| Compound | Space group | Case | Functional | Remark | Result |
|---|---|---|---|---|---|
| Al6Zr5Hf | Ima2, no. 46 | dopants on mutually distant sites | r²SCAN | - | shortest Hf–Hf distance 5.424 Å |
| ordered W0.5Mo0.5S1.25Te0.75 | P3m1, no. 156 | neutral Te vacancy (site 2 of 3), 48-site supercell, all Δμ = 0 relative to the elemental phases | OFR2 | doubtful: it includes the strain energy of another functional's geometry | formation energy E_f 1.9 eV |
| HfNbSn2S8 | Pm | sheet, 1 layer | rVV10 | - | E_f -0.8 eV atom⁻¹ |
| NiCaSb2 | P4/nmm, no. 129 | neutral Ca vacancy, 32-site supercell, all Δμ = 0 relative to the elemental phases | DFT-LDA | doubtful: it includes the strain energy of another functional's geometry | formation energy E_f 3.5 eV |
| Al4TeSe2S | P3m1 | I substituting for S, 1 in 4 | HSE03 | - | calculated E_gap (HOMO-LUMO) 0.000 eV |
| CuPt4Ni4 | I4/mmm, no. 139 | - | SevenNet-l3i5 (machine-learned potential) | - | incompressibility 197 GPa |
| Fe2IrCo5 | I4/mmm | neutral Co-on-Fe antisite, 32-atom cell | PBEsol+DMFT | - | largest paramagnetic-state d-shell local moment at long times 2.440 Bohr magnetons; largest unscreened (instantaneous) d-shell local moment 2.706 Bohr magnetons |
| BaPdGa | P213 | - | HSE | - | calculated band gap E_g 0.0 eV |
| monoclinic sodium hexafluorovanadate(III) | - | - | PBEsol+DMFT | - | largest paramagnetic-state d-shell local moment at long times 1.963 Bohr magnetons; largest unscreened (instantaneous) d-shell local moment 2.081 Bohr magnetons |
| SrIrIn2Ga2 | Pmma | (001) surface, 14.5 Å film | GGA-PBEsol | - | γ_surf 0.9 J/m2 |
| Sn3GaCu4Sr2 | P-4m2, no. 115 | neutral Sn vacancy (4-fold site), 30 atoms/cell | r²SCAN | - | average nearest-neighbor outward relaxation at the defect site -0.083 Å; maximum host-atom displacement 0.187 Å |
| Ti2PbBaO6 | Amm2, no. 38 | - | mBJ | - | calculated maximum bandgap in the neighbourhood of the Fermi energy 2.383 eV; calculated E_gap (HOMO-LUMO) 2.383 eV |